Calculated properties

Crystal & Space group & Case & Functional & Remark & Result \\
\hline
single W atom adsorbed on Al(111) at a biaxial strain of −1.5% & - & - & r2SCAN+rVV10 & - & shortest distance to an Al atom at the transition state of the lowest-barrier hop 2.36 Å; saddle-point height over the outermost atom of the clean surface, lowest-energy hopping path 1.40 Å; abs(ms) of the adatom from Hirshfeld partitioning, saddle point of the lowest-barrier hop 1.41 Bohr magnetons \\
Ru(0001) covered by a quarter monolayer of hcp-hollow O in a (2×2) structure & - & band of the antisymmetric C-H stretch of CH3 bonded to N (the higher in wavenumber of 2 such; one mode per cell) at the reacting site after the step SiMe3(NMe2) → SiMe3* + NMe2*, A_cell = 1.0 nm² & r2SCAN+rVV10 & not checked against measurements; the product may have lower forms & infrared intensity per cell for polarization perpendicular to the surface 1.9 km/mol \\
CH3 adsorbed on Mo(110) precovered with 1.8 CH2CHCHCH2 per nm² & - & 1.12 nm² cell & optB88-vdW//rev-vdW-DF2 & the same calculation in rev-vdW-DF2 missed its lab check on clean surfaces; the layer has a lower arrangement that the search missed & adsorption energy, with more negative values meaning stronger binding -2.52 eV; E_ads − E_ads(clean surface), positive if weaker 0.06 eV \\
ordered Hf0.5Zr0.5O2 & No. 7 & Y on the Hf site, polar orthorhombic phase, Hf and Zr in alternate (001) planes, charge 0, spin 1/2, about C1 symmetry, nucleus: Zr with 7 O at 2.03 to 2.29 Å, 2.29 Å from the atom with the most spin & r2SCAN on HSE06 geometries & a lower, rearranged state exists; the defect's images may have set the spin's place; the isotropic part is numerically unsure by about 3 MHz; the isotropic part lacks core polarization; in a test radical the isotropic part was over 25% off the all-electron value & a_iso(⁹¹Zr) 4.25 MHz \\
cubic Y2O3 & Ia-3 & Ni on Y's site, charge 0, spin 1/2, on the Y site with 6 O at a mean 2.28 Å, about Ci symmetry, nucleus: Ni with 4 O at 2.00 Å, part of the defect and with the most spin & r2SCAN on HSE06 geometries & - & spin density integrated over the atom's Voronoi cell 1.005 electrons \\
amorphous Al2O3 on an amorphous InGaZn4O7 substrate & - & O atom (bonded to 3 Al at 1.73 to 1.86 Å; 2.7 Å from the defect's centre; 4.4 Å into the amorphous Al2O3 from the interface) at an O vacancy with added H (charge +3; 2.6 Å into the amorphous Al2O3 from the interface) in a stack & PBEsol ΔSCF on HSE06 geometries & atoms' shifts narrowly missed their lab check; one small model of the interface; includes a wider rearrangement of the stack; atoms move off their sites; the passivant doesn't stay bonded at the defect & XPS binding-energy shift of O 1s from the same atom's defect-free value 1.41 eV; O 1s initial-state shift referenced to the same atom without the defect 1.53 eV; ΔEB^final(O 1s), screening term only, vs. the same atom without the defect -0.12 eV \\
Pd3 adsorbed on clean wurtzite ZnO(10-10) & - & adsorption only, no surface reaction & DFT (PBEsol) & the same calculation in r2SCAN+rVV10 missed its lab check & energy difference between heaped or upright and flat-lying structures (former minus latter) 1.07 eV \\
one Ta adatom on free-standing monolayer 1H-MoS2 with three vacant S columns around one ring & - & - & RPBE on r2SCAN+rVV10 geometries & the same calculation in r2SCAN+rVV10 missed its lab check; at its deepest site the atom has taken the place of one Mo, which it pushed off & adsorption energy at the most stable site, relative to the isolated atom (positive = bound) 7.29 eV; energy at the most stable site relative to an adatom on the pristine sheet -4.98 eV \\
the product complex of the gas-phase ligand exchange SnH3Cl + AlH3 → SnH4 + AlH2Cl & - & singlet & PBE0-D3(BJ)//ωB97X-D3(BJ) & not checked against measurements & ΔH_298 with respect to the isolated reactants -109.3 kJ/mol \\
Si-C scission in Si(OH)F2-CH2SiH3 by 2HF in water (SiC or SiCO cluster model) & - & 3 additional explicit water molecules, 1 M preassociated etchant, associative pathway & ωB97M-V/C-PCM//B3LYP-D4 & this method missed its lab check; the change with temperature is unreliable; B3LYP-D4 and ωB97M-V disagree, so the saddle may be misplaced & base-10 logarithm of the per-bond Eyring rate in s⁻¹ at 80 °C and a pre-associated etchant concentration of 1 mol L⁻¹ -9.8 \\
In_Al in NiAl(100) (Al-terminated, top-plane site) & - & - & r2SCAN+rVV10 on rescaled rev-vdW-DF2 geometries & the same calculation in rev-vdW-DF2 missed its lab check on pure metals; run without spin, though it may be magnetic & E_seg (vs. equivalent site 5.7 Å deep, negative when this site is preferred) -1.53 eV \\
amorphous InGaZnO_x (In/Ga/Zn molar ratio 1/3/6) & - & Zn atom (neighbours O at 1.88, 1.93 and 1.99 Å; nearest metal Zn at 2.73 Å; 3.28 Å from the defect) at an O vacancy (charge +2; the missing O was bonded to 2 Ga and 1 Zn; nearest metals Ga at 1.8 Å, Zn at 1.9 Å, Ga at 2.7 Å, In at 3.1 Å and Zn at 3.1 Å) & LAK ΔSCF on r2SCAN geometries & not checked against measurements; a learned potential made the glass; without the cell's charged background, about 0.2 eV higher per unit of positive charge & Zn 2p core-level binding energy shift relative to the Zn average in the defect-free film 1.01 eV \\
monoclinic HfO2(001) film with Ti3AlC(001) top and bottom electrodes & - & C atom (bonded to 5 Ti at 2.00 to 2.11 Å; 2.0 Å from the defect's centre; 2.2 Å into the electrode from the electrode's other outer plane) at a Ti vacancy (4.1 Å into the electrode from the electrode's outer plane) in a stack & r2SCAN meta-GGA & one small model of the interface; the stack's own moments are left out & ground-state QTAIM charge of C -2.05 e \\
aluminum nitride & No. 186 & cleavage fracture along a (10-10) sheet of Ni_i defects, wurtzite, 1.62 Ni atoms/nm² (1 per 4 primitive surface cells), charge-neutral supercell, cleaved across an interlayer spacing of 1.79 Å, both faces terminated by Al and N & r2SCAN+rVV10 on r2SCAN geometries & not checked against measurements; may be of another magnetic state & W_sep(with Ni) − W_sep(pure) per Ni atom for rigid cleavage -1.85 eV; peak cohesive stress in unrelaxed cleavage, approximated by the stress at r2SCAN's peak-stress opening 39.2 GPa; relative change in peak traction compared with the pure crystal, estimated at the r2SCAN peak opening -13.5 % \\
the gas-phase abstraction Al(CH3CH(CH3)O)(CH3)2 + H → Al(CH3CH(CH2)O)(CH3)2 + H2 & - & - & transition-state theory with Eckart tunneling on CCSD(T)//ωB97X-D3(BJ) & this method's rates of abstraction were about tenfold off measurements & decadic logarithm of the reaction rate constant in cm³ per molecule per second at 100 °C in the high-pressure limit -17.4; decadic logarithm of the reaction rate constant in cm³ per molecule per second at 200 °C in the high-pressure limit -16.2; decadic logarithm of the reaction rate constant in cm³ per molecule per second at 300 °C in the high-pressure limit -15.3; decadic logarithm of the reaction rate constant in cm³ per molecule per second at 400 °C in the high-pressure limit -14.7 \\
I* on Si-terminated IrSi(011), axes b < a < c, pre-covered by 8.9 I*/nm² & - & lateral cell area: 1.57 nm² & r2SCAN+rVV10//rev-vdW-DF2 & the same calculation in rev-vdW-DF2 missed its lab check on clean surfaces; the layer rearranges into a higher form than its reference, and a lower one may exist & adsorption energy, with more negative values meaning stronger binding -0.99 eV; E_ads − E_ads(clean surface), positive if weaker 1.68 eV \\